Calculated properties

TiSi [Pnma], interstitial I, I takes a site of Si and pushes that atom out, under 1 bar of I2, if no compound forms by r²SCAN+rVV10 on rescaled r²SCAN geometries (remark: not checked against measurements; the lowest interstitial has a host atom off its site, which may take a high barrier to reach; in the undisturbed crystal it would dissolve less, bind to vacancies much more strongly and perhaps move faster; the small cell strains the interstitial, raising its energy) -> log₁₀ ceq (dissolved I atoms per host atom, T = 100 °C) -114.3, log₁₀ ceq (dissolved I atoms per host atom, T = 400 °C) -65.5, log₁₀ ceq (dissolved I atoms per host atom, T = 800 °C) -42.8